Calculated properties

With DFT (r2SCAN), we obtain for MnIrSn (F-43m) a compression modulus of 132 GPa.

With DFT (r2SCAN), we obtain for Bi4Ru3IrO14 (No. 166) a compression modulus of 189 GPa.

With DFT (r2SCAN), we obtain for Y3Pd7Au2 (No. 65) a compression modulus of 137 GPa.

Calculations on WRh (No. 123) with DFT (r2SCAN) yield a compression modulus of 318 GPa.

With r2SCAN+U, we obtain for RbNaMo2O4 (P63/mmc) a compression modulus of 109 GPa.

With DFT-PBEsol, we obtain for Sr4Pt6O19 (No. 197) a compression modulus of 106 GPa.

Calculations on MoRe3B4 (P-3m1) with DFT (r2SCAN) yield a compression modulus of 341 GPa.

With DFT (r2SCAN), we obtain for Sm5Ir3 (P4/ncc) a compression modulus of 82 GPa.

With DFT (r2SCAN), we obtain for Li3YAs2 (No. 164) a compression modulus of 58 GPa.

Calculations on MgCN2 (R-3m) with DFT (r2SCAN) yield a compression modulus of 106 GPa.

With DFT (r2SCAN), we obtain for BePO2N (No. 9) a compression modulus of 105 GPa.

With DFT (r2SCAN), we obtain for MgGaAsS (No. 160) a compression modulus of 64 GPa.

Calculations on KBa2Nb4O12 (I4/mmm) with DFT (r2SCAN) yield a compression modulus of 195 GPa.

With DFT (r2SCAN), we obtain for RuAl2 (No. 180) a compression modulus of 184 GPa.

Calculations on Ti3Cu3O (No. 227) with DFT (r2SCAN) yield a compression modulus of 168 GPa.

With r2SCAN+rVV10, we obtain for NaAlGe5 (No. 1) a compression modulus of 60 GPa.

With DFT (r2SCAN), we obtain for CaNd3Te4 (No. 65) a compression modulus of 56 GPa.

With r2SCAN+U, we obtain for AlTiBO5 (P21/c) a compression modulus of 199 GPa.

With DFT (r2SCAN), we obtain for TiTa2W3RuOs2Sn (No. 129) a compression modulus of 270 GPa.

Calculations on Tm5Pb3Ge (No. 12) with DFT (r2SCAN) yield a compression modulus of 65 GPa.

With DFT-PBEsol, we obtain for Fe3NiP10S2 (No. 2) a compression modulus of 155 GPa.

With DFT (r2SCAN), we obtain for TaOBr3 (No. 84) a compression modulus of 14 GPa.

Calculations on CuZn4O5 (No. 82) with r2SCAN+U+rVV10 yield a compression modulus of 136 GPa.

Calculations on Ge4NbN7 (No. 216) with DFT (r2SCAN) yield a compression modulus of 201 GPa.